Computed values

compound  case  method  remark  reaction energy from isolated reactants to isolated products [eV]
Si_2O≡Si dangling bond near the Si(001)/HfO2 interface  0.4 Å into the Si from interface 1, the upper (001) face of Si against HfO2, total charge 0, reaction: Si• + HF → Si-F + H  r2SCAN+rVV10  one path at one site in one model; an end point may not be fully relaxed; not checked against measurements  -0.32
a Si dangling bond (backed by three Si) near the interface of HfSiO4 on Si(001)  0.5 Å into the Si from interface 2, the lower (001) face of Si against HfSiO4, total charge 0, reaction: Si• + HF → Si-F + H  LC-ωPBE  one path at one site in one model; not checked against measurements  0.14
Ge_2O≡Ge dangling bond near the Ge(001)/GeO2 interface  0.9 Å into the Ge from interface 1, total charge 0, reaction: Ge-H + HCl → Ge-Cl + H2  HISS  one path at one site in one model; not checked against measurements  0.31
a Ga dangling bond (backed by two As and one O) near the interface of Al2O3 on Ga-terminated GaAs(001)  0.8 Å into the GaAs from interface 1, the upper cation-terminated (001) face of GaAs against Al2O3, total charge 0, reaction: Ga• + H2 → Ga-H + H  HSE06  one path at one site in one model; not checked against measurements  1.40
Si(110)/SiO2 interface  Si dangling bond (backed by three Si, a centre of the Pb family) near the interface, 0.9 Å into the Si from interface 1, total charge 0, reaction: Si• + HCl → Si-Cl + H  HISS  one path at one site in one model; not checked against measurements  0.71